First-principles data

PET-OMAD-S (machine-learned potential) run on ZrNiAl (P-62m), Hf substituting for Zr, 1 in 9 finished: substitution energy = 0.0 eV
HSE06+D3(BJ) run on tantalum tungsten molybdenum sulfide (TaWMo2S8) (Pm, no. 6) finished: density of states within about 0.4 eV of the Fermi energy = 0.166 states/eV per atom
r2SCAN run on rubidium chromium hydride (Rb2CrH5) (P4/mmm, no. 123), neutral Cr vacancy, 32-atom cell (remark: not the ground state) finished: average outward breathing displacement of the defect's nearest neighbours = -0.278 Å, maximum change in position of a host atom = 2.455 Å
r2SCAN run on Co-Ni-Cu compound CoNi2Cu5 (R3m, no. 160), (11-20)-oriented surface, 3.7 Å film (remark: doubtful) finished: density of states within about 0.2 eV of the Fermi energy = 0.488 states/eV per atom
LDA run on magnesium cadmium mercury telluride (Mg2CdHgTe4) (P3m1, no. 156), substitutional Bi on the Hg site, 1 in 4 (remark: doubtful: the moment doesn't fit the electron count, so bands are partly filled on this k-mesh) finished: total spin moment per cell = 0.672 μB, maximum site-projected spin moment = 0.238 μB
r2SCAN run on iron gallium nitride (Fe6Ga2N) (P4/mmm, no. 123), substitutional vanadium on the Fe site (12-fold site), 1 in 24 (remark: doubtful) finished: density of states within about 0.4 eV of the Fermi energy = 0.557 states/eV per atom, degree of spin polarisation around EF = -43.35 %, total spin moment per cell = 54.14 μB, maximum site-projected spin moment = 2.776 μB
r2SCAN run on Rh-Sn compound Rh5Sn (Cmmm, no. 65), (010)-oriented surface, 11.6 Å film finished: work function Φ = 4.9 eV
PBEsol run on Y-Pt-Zn compound Y6PtZn5 (Cmmm, no. 65), (010)-oriented surface, 22.3 Å film finished: calculated energy gap = 0.0 eV
PBEsol run on Mg-Ru-Ni-Al compound MgRuNiAl (F-43m, no. 216), (110)-oriented surface, 4.2 Å film finished: density of states within about 0.2 eV of the Fermi energy = 1.349 states/eV per atom
r2SCAN run on Ca-Cu-In-Ga compound Ca2Cu3InGa4 (P-4m2, no. 115), neutral In-on-Ca antisite, 30-atom cell finished: average outward breathing displacement of the defect's nearest neighbours = 0.007 Å, maximum change in position of a host atom = 0.067 Å
HSE06+D3 run on indium gallium aluminum selenide (InGa4Al3Se8) (P3m1, no. 156) finished: calculated largest Eg near the Fermi energy = 1.905 eV, calculated E_LUMO − E_HOMO = 1.905 eV
HSE06 run on nickel gold telluride (NiAuTe4) (P2/m, no. 10) finished: density of states within about 0.4 eV of the Fermi energy = 0.422 states/eV per atom
LDA run on AuAg2NTe4 (P-421m, no. 113) finished: density of states within about 0.4 eV of the Fermi energy = 0.470 states/eV per atom
rVV10 run on titanium gallium oxide (TiGaO3) (R3c, no. 161) finished: calculated energy gap = 0.0 eV
r2SCAN+SOC run on Zr-In compound Zr3In (P63/mmc, no. 194), substitutional Cd on the In site (site 2 of 2), 1 in 8 finished: substitution energy = 0.8 eV
SevenNet-0 (machine-learned potential) run on Ge2SiN4 (R3m) finished: volume = 10 Å³/atom
r2SCAN+SOC run on Pd-Au-In compound PdAu4In (C2/m, no. 12), (100)-oriented surface, 8.7 Å film (remark: doubtful) finished: density of states within about 0.2 eV of the Fermi energy = 0.474 states/eV per atom
r2SCAN run on Ca-Cu-Zn compound CaCu4Zn2, slab cut parallel to the (101) plane, about 8 Å thick (on the ordered crystal's own axes), with Mn for the outermost Cu finished: density of states within about 0.2 eV of the Fermi energy = 0.556 states/eV per atom, degree of spin polarisation around EF = -8.37 %, maximum site-projected spin moment = 4.230 μB
PET-OMat-S (machine-learned potential) run on tantalum niobium iron boride (TaNbFe2B2) (Amm2, no. 38), substitutional Co on the Fe site (next to 1 B, 4 Fe, 1 Nb and 4 Ta), 1 in 10 finished: substitution energy = 0.0 eV
SevenNet-l3i5 (machine-learned potential) run on Zn2CsBO3Cl2 (R32, no. 155) finished: enthalpy of formation = -1.9 eV per atom
PET-MAD-S 1.6 (machine-learned potential) run on magnesium boron nitride (Mg3BN3) (P4/mmm, no. 123), (110)-oriented surface, 8.7 Å film finished: specific surface energy = 0.9 J/m2
LDA run on cadmium mercury selenide (Cd3Hg2Se5) (Cm, no. 8), substitutional P on the Se site (site 3 of 5), 1 in 15 finished: calculated E_LUMO − E_HOMO = 0.000 eV
r2SCAN+rVV10 run on ZrNi3Ge2 (P63/mmc), (10-10) surface, 10.3 Å film finished: calculated energy gap = 0.0 eV
PBEsol run on SrNiAs2 (C2/c), P substituting for As (4-fold site), 1 in 16 finished: density of states within about 0.4 eV of the Fermi energy = 0.396 states/eV per atom